Calculated properties

Calculations on the monoclinic RhNbO4 (001) surface (P2/c) (10.2 Å thick layer) with r2SCAN+D3(BJ) yield a CBM depth below vacuum of 5.5 eV.
Calculations on aluminum-site silicon (site 1 of 4) in orthorhombic Al7P6As (Imm2) (substituted fraction x = 1/14) with DD-RSH-CAM (remark: doubtful) yield a cell spin magnetic moment of 0.000 μ_B and a largest atomic spin magnetic moment of 0.000 μ_B.
With HSE06, we obtain for lithium-site cadmium in orthorhombic CsLi2H6N3 (Cmcm) (12.5% Cd doping) a theoretical largest gap near EF of 3.009 eV and a theoretical HOMO-LUMO gap of 0.000 eV.
Calculations on the (10-10) surface of Cd5ZnTe6 (P31m) (20.4 Å film) with PBEsol yield a surface energy γ of 0.2 J m-2.